Crystal & Method & Remark & Bond dissociation energy (BDE) at 0 K [eV] \\
\hline
gas-phase dissociation PMe2(OSiMe3) → PMe2 + OSiMe3 & ωB97M-V//ωB97X-D3(BJ) & not checked against measurements & 4.33 \\